{"formula": "Ba4SeSTe2", "sg": "Pmm2", "xc": "DFT (PBEsol)", "theoretical band-gap energy [eV]": 1.5}
{"formula": "Ga2Al3", "sg": "R-3m", "case": "Sn at the Al position (Sn_Al) (next to 6 Al and 6 Ga), on 1 of 21 sublattice sites", "xc": "r2SCAN meta-GGA", "a [Å]": 2.910, "c-axis lattice parameter [Å]": 34.34, "average distance from the impurity site to the 12 nearest atoms [Å]": 2.976, "change in average atomic volume [%]": 2.551}
{"formula": "TiTa2NbMo4", "sg": "R-3m", "case": "neutral Nb vacancy (V_Nb), periodic cell with 32 atoms", "xc": "r2SCAN meta-GGA", "N(E) within ~0.4 eV of E_F [states/eV per atom]": 0.913}
{"formula": "Ni4Au2Sn7", "sg": "C2/m", "xc": "DFT (PBEsol)", "ΔE_f [eV/atom]": -0.3}